(110)-oriented anatase titanium dioxide surface, slab thickness = 6.7 Å by SevenNet-l3i5 (machine-learned potential) => surface energy 1.20 J/m²; vs lab value: TiO2 (anatase, I41/amd): mean surface energy = 0.74 J/m² (anhydrous surface)
(11-20)-oriented WSiC2 surface (space group No. 156), slab thickness = 7.7 Å by DFT (PBEsol) => surface energy 2.25 J/m²
(0001)-oriented ilmenite lithium niobate surface, slab thickness = 9.5 Å by r2SCAN+rVV10 => surface energy 0.48 J/m²
(010)-oriented NbMo surface (space group No. 65), slab thickness = 13.6 Å by DFT (PBE) (remark: doubtful: it includes the strain energy of another functional's geometry) => surface energy 2.52 J/m²
(11-20)-oriented SrMgSeTe surface (space group No. 160), slab thickness = 6.5 Å by DFT (PBE) => surface energy 0.48 J/m²
(100)-oriented TiNiGe2 surface (space group No. 31), slab thickness = 5.8 Å by DFT (PBEsol) => surface energy 1.32 J/m²
(10-10)-oriented Al5InN6 surface (space group No. 157), slab thickness = 14.4 Å by DFT (PBE) => surface energy 2.06 J/m²
HfSiO4 (space group I41/amd), (110) surface, 11.6 Å film by DFT (PBEsol) => surface energy 1.37 J/m²
(11-20)-oriented Na6SiTe surface (space group No. 187), slab thickness = 8.0 Å by DFT (LDA) (remark: doubtful: it includes the strain energy of another functional's geometry) => surface energy 0.35 J/m²
(010)-oriented CoNiCu surface (space group No. 44), slab thickness = 7.2 Å by PET-OMat-S (machine-learned potential) => surface energy 2.18 J/m²
(001)-oriented LiBeAs surface (space group No. 129), slab thickness = 6.1 Å by DFT (LDA) => surface energy 0.41 J/m²
Ru2Rh (space group Cmcm), (001) surface, 10.7 Å film by DFT (PBE) (remark: doubtful: it includes the strain energy of another functional's geometry) => surface energy 2.47 J/m²